DFT results

compound	symmetry	functional	result
Y3Pd2	R-3	r²SCAN	enthalpy of formation -0.73 eV atom⁻¹
irarsite (IrAsS)	P213, #198	DD-r2SCANH with spin-orbit coupling	smallest vertical gap relative to the band gap E_g, both from DD-r2SCANH 0.45 eV